{"formula": "amorphous InGaZnO4 with 6.9 OH per nm²", "case": "band of the O-H stretch of hydrogen-bonded OH bonded to Ga and In (one mode per cell) at the reacting site after the step O-MoO2Cl* + H2O → O-MoO2(OH)* + HCl (earlier: MoO2Cl2 binds at O-H and loses Cl as HCl), 1.2 nm² cell", "xc": "rev-vdW-DF2", "remark": "one small patch, and a learned potential made the glass; the product may have lower forms", "avg. bond length (stretching bonds) [Å]": 0.985}
{"formula": "clean InP(110)", "case": "reaction NH3 → NH2* + H* (dissociative adsorption), 1.47 nm² simulation cell", "xc": "HSE06-D3(BJ)//r²SCAN+rVV10", "remark": "r2SCAN+rVV10 missed its lab check on barriers", "activation barrier relative to the adsorbed state [eV]": 2.16, "apparent barrier referenced to separated reactants [eV]": 0.89, "activation energy of the reverse reaction [eV]": 0.20}
{"formula": "α-aluminium oxide", "sg": "R-3c", "case": "point defect Ta_{i}, charge -1, spin 1, about C1 symmetry, nucleus: Al with 4 O at 1.81 to 1.91 Å, 2.34 Å from the atom with the most spin", "xc": "HSE06 hybrid DFT", "remark": "this charge is never the stable one; the ground state is unsure; the isotropic part lacks core polarization", "isotropic component of the aluminum-27 hyperfine interaction [MHz]": -31.7, "²⁷Al anisotropic hyperfine constant b (A∥ = a + 2b) [MHz]": -1.21}
{"formula": "B4C (boron carbide)", "sg": "Cm", "case": "point defect Bi_{C}, at the 2a Wyckoff position with 6 B nearest neighbours, average distance 1.74 Å", "xc": "r²SCAN with HSE06 band edges", "remark": "spin-orbit coupling matters here, and is left out; the host's gap may be too narrow; this method missed its lab check", "(1+/1-) CTL above the VBM [eV]": 2.89, "(1+/1-) CTL below the CBM [eV]": 0.91}
{"formula": "gas-phase reaction BBr3 + (CH3)2NNH2 → BBr2NHN(CH3)2 + HBr", "xc": "PW6B95-D3(BJ)//ωB97X-D3(BJ)", "remark": "the same calculation in ωB97M-V missed its lab check on activation energies", "ΔH‡ (298 K, singlet path, vs. separated reactants) [kJ mol⁻¹]": -5.7}
{"formula": "InN (P63mc) with Ge on 2.78% of the In sites (8.9×10²⁰ cm⁻³)", "case": "periodic array of neutral dopants, at the undoped r2SCAN lattice, no spin-orbit coupling", "xc": "HSE06 on r²SCAN geometries", "remark": "this method missed its lab check", "c-axis electron conductivity mass of the pristine host under equivalent rigid-band n-type doping [m0]": 0.361, "optical mass tensor component normal to c for undoped host bands rigidly filled to the same electron density [m0]": 0.396}
{"formula": "α-cristobalite SiO2(101) with a single-silanol density of 4.9 nm⁻²", "case": "reaction O-As(NMe2)2* + H2O → O-As(NMe2)(OH)* + HNMe2 (co-reactant's ligand exchange; following O-H* + As(NMe2)3 → O-As(NMe2)2* + HNMe2; the grafted As is bonded to one O of the surface), computational cell spanning 1.63 nm^2", "xc": "transition-state theory on HSE06-D3(BJ)//r²SCAN+rVV10 with a CCSD(T) cluster correction", "remark": "r2SCAN+rVV10 missed its lab check on barriers", "log10 of the pseudo-first-order rate constant (s⁻¹) for reaction of a free site with the gas at 1 Torr and 100 °C": -6.6, "log10 of the pseudo-first-order rate constant (s⁻¹) for reaction of a free site with the gas at 1 Torr and 200 °C": -4.8, "log10 of the pseudo-first-order rate constant (s⁻¹) for reaction of a free site with the gas at 1 Torr and 300 °C": -3.6, "log10 of the pseudo-first-order rate constant (s⁻¹) for reaction of a free site with the gas at 1 Torr and 400 °C": -2.7, "log10(k/s⁻¹) from the adsorbed state at 100 °C": -5.1, "log10(k/s⁻¹) from the adsorbed state at 200 °C": -1.4}
{"formula": "conversion of adsorbed CH3OH to adsorbed CH2OH plus adsorbed hydrogen on Ru(10-15) covered beforehand by 1.2 DMBD per nm²", "case": "1.69 nm² cell, dmbd: 2,3-dimethylbutadiene", "xc": "harmonic transition-state theory on optB88-vdW//rev-vdW-DF2", "remark": "the same calculation in rev-vdW-DF2 missed its lab check on clean surfaces' barriers; any barrier to entering the layer is left out", "log10 of the reactive sticking probability at 300 °C, assuming no blocking by the layer": 0.0}
{"formula": "bare bixbyite In2O3(111)", "case": "band of the symmetric Mo-O stretch of O bonded to In and Mo (one mode per cell) at the reacting site after the step MoO2Cl2 → MoO2Cl* + Cl*, slab model with a cell area of 1.8 nm²", "xc": "r²SCAN+rVV10", "remark": "not checked against measurements; other bonds also changed, which the equation doesn't show; noisy force constants; the product may have lower forms", "absolute IR intensity A per cell (E-field perpendicular to the surface) [km/mol]": 100}
{"formula": "bare monoclinic ZrO2(-111)", "case": "ordered monolayer of the thiol C7H8S (R-SH → RS* + H*, R = benzyl, H* on a surface anion), 2.25 molecules per nm², 1 per cell", "xc": "r²SCAN+rVV10 on rev-vdW-DF2 geometries", "remark": "this kind of calculation missed its lab check; such changes were mostly too negative", "work function shift relative to the uncoated surface, from the vacuum potential step in the absence of band bending [eV]": -0.43}
{"formula": "wurtzite gallium(III) nitride", "case": "Sc_{Ga}-N_{i}, total magnetic moment 1 μB for q = 0 and 0 μB for q = -1", "xc": "DD-r²SCAN", "remark": "such barriers missed their lab check, and real ones can be far lower", "classical electron capture barrier at charge 0 from the configuration coordinate diagram [eV]": 0.01, "E_b (Marcus), electron capture, q = 0 [eV]": 0.00, "height of the crossing point above the initial-state minimum in the configuration coordinate diagram, hole capture at q = -1 [eV]": 2.03, "activation barrier for capture of a hole at charge -1, Marcus model [eV]": 0.74}
{"formula": "CuAl2", "sg": "I4/mcm", "case": "free-standing 4.8 nm thick (110) film, 45 atomic layers, both faces Al-terminated and cut 1.35 Å above the next Al layer", "xc": "PBEsol on rescaled r²SCAN geometries", "remark": "not checked against measurements", "E − E_bulk per atom (0 K, μ of excess atoms set to that of metallic Al) [eV/atom]": 0.045, "E_excess/A_nominal at 0 K (surplus atoms vs. metallic Al) [J/m^2]": 1.19}
{"formula": "amorphous In-Ga-Zn oxide (In:Ga:Zn = 2:3:1)", "case": "O atom (bonded to 1 In and 2 Ga; 3.22 Å from the defect) at an O vacancy (charge 0; the missing O was bonded to 1 In and 2 Ga; nearest metals Ga at 1.6 Å, In at 1.7 Å, Ga at 2.2 Å, Zn at 2.9 Å and In at 3.1 Å)", "xc": "HSE06 on r²SCAN geometries", "remark": "such values missed their lab check; a learned potential made the glass", "C_Q(¹⁷O) [MHz]": 5.11}
{"formula": "Pt(111)/w-AlN(0001)/Pt(111) capacitor in short circuit", "case": "8 cation planes thick, fcc Pt strained to fit the film, single domain, with 1/3 O added for each outermost cation at its top interface, polarized toward the top interface", "xc": "TASK on r²SCAN+rVV10 geometries", "remark": "the same calculation in HSE06 missed its lab check; an electrode reconstructed; an interface reacted", "E_C − E_F at the interface that the polarisation points away from [eV]": 4.35, "electron barrier height for polarization directed toward the interface [eV]": 2.89, "hole barrier height for polarization directed away from the interface [eV]": 1.62, "p-type Schottky barrier with polarisation pointing towards the interface [eV]": 3.08}
{"formula": "a-InGaO (In:Ga = 3:1)", "case": "O atom (bonded to 4 In; 2.91 Å from the defect) at interstitial H (charge -1; as H on metal; nearest metals In at 1.8 Å, In at 1.9 Å, Ga at 2.8 Å, In at 3.1 Å and In at 3.4 Å)", "xc": "LAK on r²SCAN geometries", "remark": "such values missed their lab check; a learned potential made the glass; usually not the lowest form at this charge", "C_Q(¹⁷O) [MHz]": 2.32}
{"formula": "O_i in a-Ga-Zn-O (Ga:Zn = 1:2)", "case": "site adopting a peroxide structure at charge 0, where one O sits 1.94 and 1.94 Å from two Ga and the other 2.05 and 2.06 Å from two Zn", "xc": "HISS", "remark": "a learned potential made the glass; not checked against measurements, and a related check on crystals missed; one site in one model; a lower form exists; includes a lasting rearrangement of the glass", "(0/2-) CTL below the CBM [eV]": 1.88, "(0/2-) CTL above the VBM [eV]": 1.82}
{"formula": "non-crystalline In–Ga–Zn oxide with [In]:[Ga]:[Zn] = 1:2:1", "case": "O atom (of a hydroxyl; neighbours Ga at 2.09 Å (which has 5 O), In at 2.13 Å (6 O), In at 2.48 Å (5 O); H at 0.964 Å; 0.96 Å from the defect) at interstitial H (charge -1; as a hydroxyl; nearest metals Ga at 2.3 Å, Ga at 2.4 Å, In at 2.5 Å, Ga at 2.6 Å and In at 2.9 Å)", "xc": "LAK ΔSCF on r²SCAN geometries", "remark": "a learned potential made the glass; metals trap two of the electrons, and in HSE06 such forms are almost never as stable as charge +1; includes a lasting rearrangement of the glass; without the cell's charged background, about 0.2 eV higher per unit of positive charge", "O 1s core-level binding energy shift relative to the O average in the defect-free film [eV]": 0.95}
{"formula": "Al2O3 on cation-terminated In0.5Ga0.5As(001)", "case": "O vacancy (charge 0; 0.8 Å into the amorphous Al2O3 from the interface; nearest its centre are In at 1.4 Å, Al at 1.9 Å and O at 2.8 Å) in a stack", "xc": "PBEsol on HSE06 geometries", "remark": "atoms' shifts narrowly missed their lab check; one small model of the interface; the alloy is an ordered stand-in; atoms move off their sites", "defect-induced O 1s XPS binding energy shift in the initial-state approximation for the one atom of the higher-valued of 2 types located 3.3 Å from the center of the defect [eV]": 0.58, "defect-induced initial-state O 1s core-level shift for one atom 3.4 Å from the defect center [eV]": 0.14, "defect-induced initial-state As 3d binding-energy shift averaged over 2 atoms 3.5 Å from the defect center [eV]": -0.21, "defect-induced initial-state O 1s core-level shift for one atom 3.6 Å from the defect center [eV]": -0.62, "defect-induced initial-state Al 2p core-level shift for one atom 3.9 Å from the defect center [eV]": 0.37, "defect-induced initial-state O 1s core-level shift for one atom 3.9 Å from the defect center [eV]": 0.06}
{"formula": "GaF3(01-12) at its fivefold site", "case": "reaction Ga* + 3 F* + 3 NH3(g) → Ga vacancy + Ga(NH2)3(g) + 3 HF(g) at a top Ga atom (originally bonded to 5 F), in-plane supercell area: 2.01 nm2", "xc": "HSE06-D3(BJ)//r²SCAN+rVV10", "remark": "r2SCAN+rVV10 missed its lab check on which materials etch", "overall reaction energy per removed atom [eV]": 5.48}
{"formula": "a single Cr adatom on Si(111), with one Cl on each top Si atom", "xc": "DFT (PBEsol)", "remark": "the same calculation in r2SCAN+rVV10 missed its lab check on metal adatoms; the adatom is metastable, as it's lower once it enters or rearranges the surface", "adatom adsorption energy E_ads (gas-phase atom as zero, negative if bound) [eV]": -2.332}
{"formula": "the reaction Al(CH3)3* → Al(CH3)2* + CH3* on Al/Ni-terminated NiAl(110) precovered with 3.0 (EtCp) per nm²", "case": "1.64 nm² cell", "xc": "harmonic transition-state theory on optB88-vdW//rev-vdW-DF2", "remark": "the same calculation in rev-vdW-DF2 missed its lab check on clean surfaces' barriers; it may split as it lands; the saddle has no imaginary mode on a rigid slab; the layer rearranges into a higher form than its reference, and a lower one may exist", "log10 k_fwd (s⁻¹) at 200 °C": 3.9, "log10 k_fwd (s⁻¹) at 300 °C": 5.3, "log10 k_fwd (s⁻¹) at 400 °C": 6.3}
{"formula": "hydroxylated monoclinic HfO2(-111) with terminal and bridging OH densities of 2.3 and 2.3 nm⁻² respectively", "case": "band of the W-F stretch of F bonded to Hf and W (mixed with the Hf-F stretch of F bonded to Hf and W; skeletal bend at W bonded to five F and two O; one mode per cell) at the reacting site after the step O-H* + WF6 → O-WF5* + HF, slab model with a cell area of 1.3 nm²", "xc": "DFT (PBEsol)", "remark": "other bonds also changed, which the equation doesn't show; the product may have lower forms", "avg. bond length (stretching bonds) [Å]": 2.093}
{"formula": "TS1 for HF2⁻ cleavage of the Si-C bond in Si(OH)3-CH3, a cluster model of low-k organosilicate glass, in water", "case": "4 further explicit waters, etchant at 1 mol/L, associative path; at this point: Si-F forms", "xc": "ωB97M-V/SMD//B3LYP-D4", "Wiberg bond order between the central Si and the leaving C": 0.78, "q_IAO(central Si) [e]": 1.81, "IAO partial charge of the leaving carbon atom [e]": -0.93, "Wiberg index of the developing Si···F bond": 0.18}
{"formula": "reactant complex of the gas-phase protolysis Rh(acac)(cod) + CH3CH(CH3)OH → Rh(CH3CH(CH3)O)(cod) + Hacac", "case": "singlet; Hacac: acetylacetone (enol), acac: acetylacetonate, cod: 1,5-cyclooctadiene", "xc": "PBE0-D3(BJ)//ωB97X-D3(BJ)", "remark": "not checked against measurements", "relative enthalpy at 298 K (vs. separated reactants) [kJ mol⁻¹]": -33.1}